Within PBEsol on rescaled r2SCAN geometries, the V_Si–Ar complex in Si3Ti5 in P63/mcm, No. 193 (Ar next to 8 Ti) (remark: not checked against measurements) is found to have a binding energy Eb between the vacancy and the Ar interstitial (zero-point vibrations omitted, positive if binding is favourable) of 0.82 eV and an Eb(Ar–vacancy) for interstitial Ar (positive = bound, incl. r²SCAN ZPE) of 0.83 eV.
Within r²SCAN, Ar trapped at a vacancy of Ti in TiAl in P4/mmm (Ar next to 4 Ti and 8 Al) (remark: not checked against measurements; run without spin, though r2SCAN would give the crystal moments) is found to have a binding energy Eb between the vacancy and the Ar interstitial (zero-point vibrations omitted, positive if binding is favourable) of 4.20 eV and a binding energy Eb between the vacancy and the Ar interstitial (zero-point vibrations included, positive if binding is favourable) of 4.23 eV.